{"compound": "C2H6 adsorbed on Hf/N-terminated HfN(100)", "method": "RPBE//rev-vdW-DF2", "remark": "the same calculation in rev-vdW-DF2 missed its lab check; the program warned about an electronic state", "adsorption energy, with more negative values meaning stronger binding [eV]": 0.17, "E_form using CH₄ gas and H₂ gas as references [eV]": 0.99}
{"compound": "ZnMe2 adsorbed on α-cristobalite SiO2(101) with 2.4 OSiMe3 and 2.4 OH per nm²", "system": "molecular adsorbate, areal density 0.61 nm⁻²", "method": "ωB97M-V//r2SCAN+rVV10", "remark": "not checked against measurements; distant slab atoms move, so it may depend on the cell's size; one of several forms of this termination", "E_ad (negative values indicate attraction to the surface) [eV]": -0.68}
{"compound": "AlCl₃ over hydroxylated h-La₂O₃(0001) (hexagonal, 10.0 OH per nm²)", "system": "molecular adsorbate, areal density 0.83 nm⁻²", "method": "rev-vdW-DF2//r2SCAN+rVV10", "remark": "not checked against measurements; partly dissociated, with a bond stretched by over 18%; one of several forms of this termination; counts from the monomer, though the vapour can be largely dimers; the surface is metastable, as it has a lower form; a bond of the surface opens", "E_ad (negative values indicate attraction to the surface) [eV]": -3.60}
{"compound": "NF₃ adsorbed at the bare (101) facet of anatase-phase TiO₂", "system": "molecular adsorbate, areal density 0.86 nm⁻²", "method": "r2SCAN+rVV10", "remark": "not checked against measurements; at best metastable, as a reacted form is lower in r2SCAN+rVV10", "E_ad (negative values indicate attraction to the surface) [eV]": -0.44}
{"compound": "CH₄/β-Mo₂N(001) adsorption system, bare surface", "system": "molecular adsorbate, areal density 0.69 nm⁻²", "method": "r2SCAN+rVV10", "remark": "this method missed its lab check; the surface is metastable, as it has a lower form", "E_ad (negative values indicate attraction to the surface) [eV]": -0.26}
{"compound": "ZrCl₄ adsorbed on the fluorinated wurtzite ZnO(10-10) surface with a surface F density of 11.9 nm⁻²", "system": "molecular adsorbate, areal density 0.75 nm⁻²", "method": "RPBE-D3//r2SCAN+rVV10", "remark": "not checked against measurements; the surface is metastable, as it has a lower form; at best metastable, as a reacted form is lower in r2SCAN+rVV10; a bond of the surface opens", "E_ad (negative values indicate attraction to the surface) [eV]": -0.75}
{"compound": "adsorbed CoCl₂ on Si-terminated CoSi₂(111)", "method": "rev-vdW-DF2", "remark": "this method missed its lab check", "adsorption energy, with more negative values meaning stronger binding [eV]": -3.55, "formation energy referenced to solid Co and gas-phase HCl and H₂ [eV]": -2.06}
{"compound": "MoCl₅ on Si-terminated tetragonal MoSi₂(112)", "method": "rev-vdW-DF2", "remark": "this method missed its lab check; some starts fell apart, so it may be short-lived", "adsorption energy, with more negative values meaning stronger binding [eV]": -3.49, "formation energy referenced to solid Mo and gas-phase HCl and H₂ [eV]": -4.16}
{"compound": "SiCl₄ adsorbed on the clean MgO(100) surface", "system": "molecular adsorbate, areal density 0.71 nm⁻²", "method": "HSE06-D3//r2SCAN+rVV10", "remark": "not checked against measurements; a bond of the surface opens", "E_ad (negative values indicate attraction to the surface) [eV]": -2.01}
{"compound": "HCl adsorbed on Si(100)-(2×1), with one F on each dimer atom", "system": "coverage 0.85 per nm², intact", "method": "rev-vdW-DF2//r2SCAN+rVV10", "remark": "not checked against measurements", "E_ad (negative values indicate attraction to the surface) [eV]": -0.19}
{"compound": "adsorbed cyclo-CH₂CH₂CH₂CH₂CHCH on the (10-11) surface of ruthenium", "method": "rev-vdW-DF2", "remark": "this method missed its lab check", "adsorption energy, with more negative values meaning stronger binding [eV]": -1.70, "E_form using CH₄ gas and H₂ gas as references [eV]": 3.53}
{"compound": "ZnEt2 adsorbed on GaN(0001), with NH2 on three in four of the top Ga atoms and NH3 on the rest", "system": "molecular adsorbate, areal density 0.95 nm⁻²", "method": "ωB97M-V//r2SCAN+rVV10", "remark": "not checked against measurements; the slab has an unscreened polarization field", "E_ad (negative values indicate attraction to the surface) [eV]": -0.61}
{"compound": "(CH₃)₂NNH₂ on the (111) surface of rhodium precovered with 6.0 nitrogen atoms per nm²", "system": "A = 1.01 nm²", "method": "rev-vdW-DF2", "remark": "this method missed its lab check on clean surfaces; the layer has a lower arrangement that the search missed", "adsorption energy, with more negative values meaning stronger binding [eV]": -1.74, "ΔΔE_ads vs. clean surface (positive = weaker binding) [eV]": -0.04}
{"compound": "SiI3OC(CH3)(CHC(CH3)(O)) adsorbed on Ru/Si-terminated CsCl-type RuSi(110)", "method": "rev-vdW-DF2", "remark": "this method missed its lab check; a lower, chelated state may have been missed", "adsorption energy, with more negative values meaning stronger binding [eV]": -1.72, "formation energy w.r.t. CH₄(g), H₂O(g), SiH₄(g), HI(g) and H₂(g) [eV]": 1.19}
{"compound": "EtSH adsorbed on fluorinated monoclinic HfO2(001), with 7.6 bridging F per nm²", "system": "molecular adsorbate, areal density 0.95 nm⁻²", "method": "RPA+rSE@PBEsol//r2SCAN+rVV10", "remark": "not checked against measurements; one of several forms of this termination; the surface is metastable, as it has a lower form", "E_ad (negative values indicate attraction to the surface) [eV]": -1.19}
{"compound": "NH₃ on the (110) surface of molybdenum precovered with 10.7 oxygen atoms per nm²", "system": "A = 1.12 nm²", "method": "RPBE//rev-vdW-DF2", "remark": "the same calculation in rev-vdW-DF2 missed its lab check on clean surfaces; the layer has a lower arrangement that the search missed", "adsorption energy, with more negative values meaning stronger binding [eV]": -0.83, "ΔΔE_ads vs. clean surface (positive = weaker binding) [eV]": -0.17}